Calculated properties

bare rutile SnO2(110), C atom (in C3H9Si; bonded to 3 H and Si; C-Si 1.85 Å; one of 2 alike) of reacted SiMe3Cl (split into C3H9Si (on O) and Cl (on Sn)), coverage 0.78 per nm² by r2SCAN+rVV10 (remark: other products may be lower) → bond length d(C-H) 1.09 Å, vertical offset Δz from the highest non-H atom of the pre-adsorption surface 2.5 Å
IrO2 in P42/mnm, interstitial S, most stable site, S takes a site of O and pushes that atom out, S next to 1 O, host O displaced off the lattice sites by DFT (r2SCAN) → shortest sulfur-oxygen distance 1.55 Å, off-center displacement of S from the vacancy at the nearest ideal O site 0.23 Å
amorphous indium gallium zinc oxide with an atomic ratio of In:Ga:Zn = 2:1:2, O atom (bonded to 3 In and 1 Zn; 3.36 Å from the defect) at an O vacancy with one H 2.2 Å away (charge -1; as H on metal; the missing O was bonded to 2 In and 1 Zn; the metals nearest to the vacant site are Zn at 1.7 Å, In at 2.0 Å, In at 2.4 Å, Zn at 2.9 Å and Ga at 3.5 Å) by HSE06 on r2SCAN geometries (remark: such values missed their lab check; a learned potential made the glass; metals trap two of the electrons, and in HSE06 such forms are almost never as stable as charge +1) → ¹⁷O quadrupolar coupling constant C_Q 2.59 MHz
(0001) face of bare rhenium, ordered monolayer of the amine C6H7N (R-NH2 → RNH2*, R = phenyl), surface density 5.08 molecules per nm², 2 in each cell by rev-vdW-DF2 (remark: this kind of calculation missed its lab check; such tilts were far too large; not every molecule is bonded to the surface) → average tail tilt angle from the surface normal 41 degrees
dissociation step *CHCHCHCC → *C$_{2}$H$_{2}$ + *CHCC on the (100) facet of HfN terminated by both Hf and N by harmonic transition-state theory on r2SCAN+rVV10//rev-vdW-DF2 (remark: the same calculation in rev-vdW-DF2 missed its lab check on barriers) → log10(k$_{f}$/s⁻¹) at 200 °C 2.4, log10(k$_{f}$/s⁻¹) at 300 °C 4.2, log10(k$_{f}$/s⁻¹) at 400 °C 5.5, log10 of the backward rate constant in site⁻¹ s⁻¹ at 300 °C and unit coverages 8.9
sinoite (disilicon dinitride oxide), phosphorus-phosphorus pair (P$_\text{Si}$–P$_\text{Si}$), global-minimum configuration found for each charge state by hybrid DFT (HSE06) (remark: the pair may not be bound; not checked against measurements) → (+2/0) charge transition level above the VBM at -1.5% hydrostatic volume change 3.382 eV, (+2/0) charge transition level above the VBM at +1.5% hydrostatic volume change 3.206 eV, (+2/0) charge transition level above the VBM at -2% biaxial strain in the (001) plane 3.586 eV, (+2/0) charge transition level above the VBM at +2% biaxial strain in the (001) plane 3.052 eV, defect level E(+2/0) − E$_{v}$, uniaxially stressed along [100] to -1% strain 3.319 eV, defect level E(+2/0) − E$_{v}$, uniaxially stressed along [100] to +1% strain 3.257 eV
surface reaction TiI4(ads) + Si(ads) → TiI3(ads) + SiI(ads) on Si/Ti-terminated Ti5Si3(0001) by harmonic transition-state theory on RPBE//rev-vdW-DF2 (remark: the program warned about an electronic state; only an estimate, as no saddle converged) → log10 of the forward rate coefficient in s⁻¹ per surface site at 200 °C, for unit coverages of the reactants 7.7, log10 of the forward rate coefficient in s⁻¹ per surface site at 300 °C, for unit coverages of the reactants 8.5, log10 of the forward rate coefficient in s⁻¹ per surface site at 400 °C, for unit coverages of the reactants 9.1, log10 of the backward rate constant in site⁻¹ s⁻¹ at 300 °C and unit coverages -2.2
4H-SiC in P63mc, Mg on Si's site next to Ti on Si's site, on the quasi-cubic site of Si and the quasi-cubic site of Si, net spin 2 μB at charge 0 and 1 μB at charge -1 by HSE06 + one-dimensional multiphonon theory (remark: the spin is unsure; from an extrapolated curve; near or past the s-wave limit, so it only shows fast capture; depends on where the coupling is taken; such values missed their lab check badly, and real capture can be far faster) → direct non-radiative multiphonon capture cross-section for holes at room temperature, defect initially in charge state -1 3.2e-14 cm², direct non-radiative multiphonon capture cross-section for holes at 150 K, defect initially in charge state -1 5.7e-14 cm², direct non-radiative multiphonon capture cross-section for holes at 450 K, defect initially in charge state -1 2.6e-14 cm², direct multiphonon hole capture coefficient at room temperature for the defect in charge state -1 2.9e-07 cm³/s, E$_{a}$(σ$_{p}$) near 300 K, q = -1 before capture -0.02 eV
wurtzite AlN in P63mc, Li on Al's site next to Si on Al's site, charge -1, atom: N with 1 Si at 1.70 Å, 2 Al at 1.86 to 1.87 Å and 1 Li at 2.10 Å, 1.7 Å from the defect by HSE06 ΔSCF on r2SCAN geometries (remark: such values missed their lab check) → ΔE$_{B}$(N 1s) relative to the perfect crystal -0.74 eV
(101) surface of α-cristobalite SiO$_{2}$ with a single-silanol density of 4.9 nm⁻², V atom (in ClOV; bonded to O and Cl, and to 2 O of the surface) of the adsorbed product of the step O-VOCl2* + H → O-VOCl* + HCl (earlier: VOCl3 binds at O-H and loses Cl as HCl), adsorbed at a surface density of 0.61 × 10¹⁴ per cm² by PBEsol ΔSCF on r2SCAN+rVV10 geometries (remark: not checked against measurements; the product may have lower forms; less sure, as electrons probably drifted into a level that the hole pulls down; about the mean of a spin-split line; less sure for a transition metal in a compound) → V 2p3/2 core-level binding energy shift ΔE$_{B}$ referenced to V coordinated by O and 3 Cl in the free VOCl$_{3}$ molecule -2.12 eV
amorphous indium-gallium oxide (1:1 In:Ga), O atom (of a hydroxyl; neighbours In at 2.11 Å (which has 5 O), In at 2.18 Å (5 O), In at 2.27 Å (6 O); H at 0.995 Å; 0.99 Å from the defect) at interstitial H (charge -1; as a hydroxyl; nearest metals Ga at 2.3 Å, Ga at 2.6 Å, In at 2.6 Å, Ga at 2.7 Å and In at 2.7 Å) by LAK ΔSCF on r2SCAN geometries (remark: a learned potential made the glass; metals trap two of the electrons, and in HSE06 such forms are almost never as stable as charge +1; includes a lasting rearrangement of the glass; without the cell's charged background, about 0.2 eV higher per unit of positive charge) → XPS chemical shift ΔE$_{b}$ of the O 1s level relative to its mean in the defect-free film 0.76 eV
Ta5N6 in P63/mcm, Ag on N's site by PBEsol on r2SCAN geometries (remark: not checked against measurements) → Ag impurity formation energy, referenced to bulk Ag and N$_{2}$ 5.08 eV